r²SCAN+rVV10 with HSE06 band edges run on cubic HfPdSn(100)/cubic MgSe(100) interface finished: valence offset (film less substrate) = 1.62 eV, conduction offset (film less substrate) = -0.33 eV
r²SCAN+rVV10 with HSE06 band edges run on β-PbF₂(111)/hexagonal WSe₂(0001) interface finished: valence offset (film less substrate) = -1.97 eV
r²SCAN+rVV10 with HSE06 band edges run on TiO₂(100) (P4₂/mnm)/anti-Ruddlesden-Popper Ca₄P₂O(001) interface finished: valence offset (film less substrate) = -2.73 eV, conduction offset (film less substrate) = -1.39 eV
r²SCAN+rVV10 with HSE06 band edges run on trigonal BaMg₂As₂(101̄1)/hexagonal SrTa₄O₁₁(112̄2) interface finished: valence offset (film less substrate) = 3.94 eV, conduction offset (film less substrate) = 0.61 eV
HSE06 run on chalcopyrite CuAlTe₂(103)/tetragonal AgInSe₂(103) interface, fit 2 (remark: not checked against measurements) finished: valence offset (film less substrate) = 0.60 eV, conduction offset (film less substrate) = 1.82 eV
r²SCAN+rVV10 with HSE06 band edges run on orthorhombic Si₂N₂O(110)/rhombohedral CaCO₃(101̄4) interface finished: valence offset (film less substrate) = 1.18 eV, conduction offset (film less substrate) = 0.70 eV
r²SCAN+rVV10 with HSE06 band edges run on orthorhombic AlInN₂(100) [wurtzite (11-20)]/rocksaline MgMoN₂(101̄0) interface finished: valence offset (film less substrate) = -1.74 eV, conduction offset (film less substrate) = -0.50 eV
r²SCAN+rVV10 with HSE06 band edges run on hexagonal MoS₂(0001)/tetragonal SnO(001) interface finished: valence offset (film less substrate) = -1.01 eV, conduction offset (film less substrate) = 0.19 eV